First-principles data

Task: estimate the r²SCAN result for RuPSe (P21/c) (under an applied pressure of 6 GPa).
Answer: cell length a 5.866 Å, b lattice parameter 5.891 Å, length of lattice vector c 5.952 Å, ρ 7.361 g cm⁻³, mean nearest-neighbor separation 2.363 Å and d_min(Se–first shell) 2.363 Å
As measured, RuPSe (arsenopyrite type, P21/c) at ambient pressure has a density of 7.14 g/cm³ (298 K, X-ray density).